DFT results

[RPBE//rev-vdW-DF2] the reaction O2* → 2 O* on Ir(111) precovered with 1.9 (MeCp) per nm², 1.61 nm² cell (remark: the clean surface's cell may differ in width): ETS(covered) − ETS(clean), both relative to the gas phase = -0.11 eV
[RPBE//rev-vdW-DF2] boron-assisted abstraction MoO₂Br₂* + B* → MoO₂Br* + BBr* on Mo(110) precovered with 23.2 B per nm², 1.12 nm² surface supercell (remark: only an estimate, as no saddle converged; it binds differently on the clean surface): ETS(covered) − ETS(clean), both relative to the gas phase = 2.26 eV
[r2SCAN+rVV10//rev-vdW-DF2] the reaction chd* → cyclo[CH2CHCHCHCHCH]* + H* on Ru(0001) precovered with 1.9 (EtCp) per nm², 1.59 nm² cell, chd: 1,3-cyclohexadiene (remark: the same calculation in rev-vdW-DF2 missed its lab check on clean surfaces' barriers; the clean surface's cell may differ in width): ETS(covered) − ETS(clean), both relative to the gas phase = 0.67 eV
[optB88-vdW//rev-vdW-DF2] the reaction O2* → 2 O* on Rh(111) precovered with 1.9 acac per nm², 1.57 nm² cell, acac: acetylacetonate (remark: the same calculation in rev-vdW-DF2 missed its lab check on clean surfaces' barriers; the clean surface's value is doubtful; the clean surface's cell may differ in width): ETS(covered) − ETS(clean), both relative to the gas phase = -0.15 eV